First-principles data

At the r2SCAN+U+rVV10 level, tetragonal CuK3Cl5 [#97] shows a magnetic polarization J of 0.048 T.